r2SCAN meta-GGA gives silver cadmium indium sulfide (AgCdInS₃) [#8] a crystal density of 4.79 g/cm³, an E_compound − E_competing phases of 16 meV/atom and an E_coh of 3.17 eV per atom.
r2SCAN meta-GGA predicts that Ca4Zn3Si [Pmm2] has a crystal density of 3.11 g/cm³, an E_compound − E_competing phases of 45 meV/atom, an E_coh of 2.52 eV per atom and an electronic density of states at the Fermi level N(EF) of 0.55 per eV per atom.
DFT (PBEsol) gives intermetallic Ti₃MoGa₂ [#164] a crystal density of 6.90 g/cm³, an E_compound − E_competing phases of -36 meV/atom and an electronic density of states at the Fermi level N(EF) of 0.46 per eV per atom.
r2SCAN+D4 gives Ti₂SbTe₂ [#166] a crystal density of 6.16 g/cm³, an E_compound − E_competing phases of 72 meV/atom and an electronic density of states at the Fermi level N(EF) of 0.62 per eV per atom.
r2SCAN+rVV10 predicts that silver magnesium gallium sulfide (AgMg₂GaS₄) [#31] has a crystal density of 3.35 g/cm³, an E_compound − E_competing phases of 27 meV/atom and an E_coh of 3.90 eV per atom.
r2SCANh predicts that TiSr₁₆Ge₁₅O₄₈ [#225] has a crystal density of 6.27 g/cm³ and an E_compound − E_competing phases of 71 meV/atom.
r2SCAN+rVV10 gives sodium zinc bromide (Na₂ZnBr₄) [#62] a crystal density of 3.56 g/cm³, an E_compound − E_competing phases of -2 meV/atom and an E_coh of 2.87 eV per atom.
r2SCAN meta-GGA predicts that intermetallic Y₂Pd₅Ga₅ [#47] has a crystal density of 8.43 g/cm³, an E_compound − E_competing phases of 27 meV/atom, an E_coh of 4.38 eV per atom and an electronic density of states at the Fermi level N(EF) of 0.47 per eV per atom.
r2SCAN meta-GGA predicts that intermetallic Sc₄ZnAl₃ [#166] has a crystal density of 3.56 g/cm³, an E_compound − E_competing phases of 0 meV/atom, an E_coh of 4.01 eV per atom and an electronic density of states at the Fermi level N(EF) of 0.43 per eV per atom.
r2SCAN meta-GGA gives intermetallic YMgGa [#189] a crystal density of 4.50 g/cm³, an E_compound − E_competing phases of -50 meV/atom, an E_coh of 3.47 eV per atom and an electronic density of states at the Fermi level N(EF) of 0.11 per eV per atom.
r2SCAN meta-GGA gives dysprosium iron nitride (Dy₄Fe₂N₇) [#12] a crystal density of 9.09 g/cm³ and an electronic density of states at the Fermi level N(EF) of 0.279 per eV per atom.
r2SCAN meta-GGA gives sodium zinc vanadium oxide (Na₂ZnV₂O₇) [#113] a crystal density of 3.14 g/cm³, an E_compound − E_competing phases of 12 meV/atom and an E_coh of 5.08 eV per atom.
r2SCAN meta-GGA gives intermetallic Hf₃Ru₄In [#229] a crystal density of 13.19 g/cm³, an E_compound − E_competing phases of 5 meV/atom, an E_coh of 6.54 eV per atom and an electronic density of states at the Fermi level N(EF) of 0.34 per eV per atom.
r2SCAN meta-GGA gives C15 Al₂Sc [#227] a crystal density of 3.05 g/cm³, an E_compound − E_competing phases of -52 meV/atom, an E_coh of 4.27 eV per atom and an electronic density of states at the Fermi level N(EF) of 0.57 per eV per atom. In the lab, it shows a density of 3.017 g/cm³ (X-ray density).
r2SCAN meta-GGA predicts that V₄SiC₂ [#194] has a crystal density of 5.54 g/cm³, an E_compound − E_competing phases of 86 meV/atom, an E_coh of 6.09 eV per atom and an electronic density of states at the Fermi level N(EF) of 0.51 per eV per atom.
r2SCAN meta-GGA predicts that niobium iridium boride (Nb₂IrB₂) [#58] has a crystal density of 11.10 g/cm³, an E_compound − E_competing phases of 48 meV/atom, an E_coh of 7.20 eV per atom and an electronic density of states at the Fermi level N(EF) of 0.42 per eV per atom.
r2SCAN meta-GGA gives intermetallic SrMgSn [#62] a crystal density of 4.32 g/cm³, an E_compound − E_competing phases of -76 meV/atom, an E_coh of 2.91 eV per atom and an electronic density of states at the Fermi level N(EF) of 0.02 per eV per atom.
r2SCAN meta-GGA predicts that barium gallium tin oxide (Ba₇Ga₃₂SnO₅₆) [#5] has a crystal density of 4.89 g/cm³, an E_compound − E_competing phases of 36 meV/atom and an E_coh of 5.02 eV per atom.
r2SCAN+rVV10 gives cesium phosphide (Cs₂P₃) [#69] a crystal density of 3.40 g/cm³, an E_compound − E_competing phases of -59 meV/atom and an E_coh of 3.06 eV per atom.
r2SCAN+rVV10 gives AlGeTe₃ [#148] a crystal density of 5.43 g/cm³, an E_compound − E_competing phases of -6 meV/atom and an E_coh of 3.36 eV per atom.
r2SCAN meta-GGA gives intermetallic RuPt₃ [#123] a crystal density of 19.22 g/cm³, an E_compound − E_competing phases of 3 meV/atom, an E_coh of 5.85 eV per atom and an electronic density of states at the Fermi level N(EF) of 1.19 per eV per atom.
r2SCAN+rVV10 gives Ag8In7ZrTe8Se8 [C2] a crystal density of 5.80 g/cm³, an E_compound − E_competing phases of 82 meV/atom, an E_coh of 3.27 eV per atom and an electronic density of states at the Fermi level N(EF) of 0.08 per eV per atom.
r2SCAN meta-GGA predicts that indium aluminum phosphide (In₃AlP₄) [#115] has a crystal density of 4.23 g/cm³, an E_compound − E_competing phases of 13 meV/atom and an E_coh of 3.50 eV per atom.
r2SCAN meta-GGA predicts that thulium cobalt silicide (TmCoSi) [#62] has a crystal density of 8.85 g/cm³, an E_compound − E_competing phases of 9 meV/atom and an electronic density of states at the Fermi level N(EF) of 0.63 per eV per atom.